First-principles data

Within PBEsol, orthorhombic PtFeCoNi5 intermetallic (Immm) is found to have a mean Co–neighbor distance (12 nearest neighbors) of 2.510 angstrom.

orthorhombic Fe2Co3PtNi2 intermetallic (Fmm2) was studied in PBEsol, where its mean Co–neighbor distance (12 nearest neighbors) equals 2.511 angstrom.

monoclinic Mn3CoPt2Ni2 intermetallic (C2/m) was studied in PBEsol, where its mean Co–neighbor distance (12 nearest neighbors) equals 2.609 angstrom and its mean Mn–neighbor distance (12 nearest neighbors) equals 2.609 angstrom.

Within PBEsol, monoclinic Fe3Co2Ni3 intermetallic (Pm) is found to have a mean Co–neighbor distance (12 nearest neighbors) of 2.466 angstrom and a mean Ni–neighbor distance (12 nearest neighbors) of 2.471 angstrom.

monoclinic Co4NiCu intermetallic (Cm) was studied in PBE, where its mean Co–neighbor distance (12 nearest neighbors) equals 2.492 angstrom and its mean Ni–neighbor distance (12 nearest neighbors) equals 2.512 angstrom.

FeCoPd4 (Cm) was studied in PBEsol, where its mean Co–neighbor distance (12 nearest neighbors) equals 2.646 angstrom and its mean Pd–neighbor distance (12 nearest neighbors) equals 2.694 angstrom.